When gaseous Al(EtCp)Me (name: (ethylcyclopentadienyl)(methyl)aluminium) is calculated with G0W0@ωB97X-D3(BJ)//ωB97X-D3(BJ) (remark: not checked against measurements), the binding energy of occupied level 13 (counted from the highest, with levels of like energy grouped) is 14.3 eV, the binding energy of occupied level 14 (counted from the highest, with levels of like energy grouped) is 14.9 eV, the binding energy of occupied level 15 (counted from the highest, with levels of like energy grouped) is 15.5 eV, the binding energy of occupied level 16 (counted from the highest, with levels of like energy grouped) is 16.9 eV, the binding energy of occupied level 17 (counted from the highest, with levels of like energy grouped) is 17.8 eV and the binding energy of occupied level 18 (counted from the highest, with levels of like energy grouped) is 18.2 eV.
When gaseous c-C4H2F4 (name: 3,3,4,4-tetrafluorocyclobutene) is calculated with G0W0@ωB97X-D3(BJ)//ωB97X-D3(BJ) (remark: not checked against measurements), the binding energy of occupied level 13 (counted from the highest, with levels of like energy grouped) is 20.3 eV, the binding energy of occupied level 14 (counted from the highest, with levels of like energy grouped) is 23.0 eV, the binding energy of occupied level 15 (counted from the highest, with levels of like energy grouped) is 28.6 eV, the binding energy of occupied level 16 (counted from the highest, with levels of like energy grouped) is 37.8 eV and the binding energy of occupied level 17 (counted from the highest, with levels of like energy grouped) is 39.6 eV.
We ran G0W0@ωB97X-D3(BJ)//ωB97X-D3(BJ) on gaseous Fe(CO)3(py) (name: tricarbonyl(pyridine)iron) (remark: not checked against measurements) and found that its binding energy of occupied level 13 (counted from the highest, with levels of like energy grouped) is 14.6 eV, its binding energy of occupied level 14 (counted from the highest, with levels of like energy grouped) is 14.8 eV, its binding energy of occupied level 15 (counted from the highest, with levels of like energy grouped) is 14.9 eV, its binding energy of occupied level 16 (counted from the highest, with levels of like energy grouped) is 15.1 eV, its binding energy of occupied level 17 (counted from the highest, with levels of like energy grouped) is 15.5 eV and its binding energy of occupied level 18 (counted from the highest, with levels of like energy grouped) is 15.9 eV.
We ran G0W0@ωB97X-D3(BJ)//ωB97X-D3(BJ) on gaseous GeFI2 (name: fluorodiiodogermyl radical) (remark: not checked against measurements) and found that its binding energy of occupied level 13 (counted from the highest, with levels of like energy grouped) is 18.0 eV, its binding energy of occupied level 14 (counted from the highest, with levels of like energy grouped) is 21.5 eV, its binding energy of occupied level 15 (counted from the highest, with levels of like energy grouped) is 22.2 eV and its binding energy of occupied level 16 (counted from the highest, with levels of like energy grouped) is 36.0 eV.
We ran G0W0@ωB97X-D3(BJ)//ωB97X-D3(BJ) on gaseous Pt(allyl)2 (name: bis(allyl)platinum) (remark: not checked against measurements) and found that its binding energy of occupied level 13 (counted from the highest, with levels of like energy grouped) is 18.6 eV, its binding energy of occupied level 14 (counted from the highest, with levels of like energy grouped) is 21.7 eV and its binding energy of occupied level 15 (counted from the highest, with levels of like energy grouped) is 25.3 eV.
We ran G0W0@ωB97X-D3(BJ)//ωB97X-D3(BJ) on gaseous TiF2(NMe2) (name: (dimethylamido)difluorotitanium) (remark: not checked against measurements) and found that its binding energy of occupied level 13 (counted from the highest, with levels of like energy grouped) is 23.4 eV, its binding energy of occupied level 14 (counted from the highest, with levels of like energy grouped) is 27.8 eV and its binding energy of occupied level 15 (counted from the highest, with levels of like energy grouped) is 35.0 eV.
We ran G0W0@ωB97X-D3(BJ)//ωB97X-D3(BJ) on gaseous Hf(NEtMe) (name: (ethylmethylamido)hafnium) (remark: not checked against measurements) and found that its binding energy of occupied level 13 (counted from the highest, with levels of like energy grouped) is 19.3 eV, its binding energy of occupied level 14 (counted from the highest, with levels of like energy grouped) is 21.8 eV, its binding energy of occupied level 15 (counted from the highest, with levels of like energy grouped) is 24.0 eV, its binding energy of occupied level 16 (counted from the highest, with levels of like energy grouped) is 27.3 eV and its binding energy of occupied level 17 (counted from the highest, with levels of like energy grouped) is 39.6 eV.
When gaseous iPr-amd (name: the neutral radical of the N,N'-diisopropylacetamidinato ligand) is calculated with G0W0@ωB97X-D3(BJ)//ωB97X-D3(BJ) (remark: not checked against measurements), the binding energy of occupied level 13 (counted from the highest, with levels of like energy grouped) is 14.3 eV, the binding energy of occupied level 14 (counted from the highest, with levels of like energy grouped) is 14.8 eV, the binding energy of occupied level 15 (counted from the highest, with levels of like energy grouped) is 15.3 eV, the binding energy of occupied level 16 (counted from the highest, with levels of like energy grouped) is 15.5 eV, the binding energy of occupied level 17 (counted from the highest, with levels of like energy grouped) is 15.7 eV and the binding energy of occupied level 18 (counted from the highest, with levels of like energy grouped) is 16.8 eV.